First-principles data

With r2SCAN, we obtain for Y₃RhZn₈ (space group No. 160) an interband ε2 (0.5 eV) of 80, an interband ε2 (0.75 eV) of 52, an interband ε2 (1 eV) of 45, an interband ε2 (1.25 eV) of 32, an interband ε2 (1.5 eV) of 25 and an interband ε2 (2 eV) of 21.
With r2SCAN, we obtain for Al6C3N2 (space group R-3m) an interband ε2 (3 eV) of 1.2 and an interband ε2 (5 eV) of 4.7.
Calculations on HfTi2Pt9 (space group P4/mmm) with r2SCAN yield an interband ε2 (0.5 eV) of 18, an interband ε2 (0.75 eV) of 19, an interband ε2 (1 eV) of 34, an interband ε2 (1.25 eV) of 30, an interband ε2 (1.5 eV) of 26 and an interband ε2 (2 eV) of 42.
With r2SCAN, we obtain for Ca12PtZn6 (space group Im-3) an interband ε2 (3 eV) of 3.5 and an interband ε2 (5 eV) of 2.7.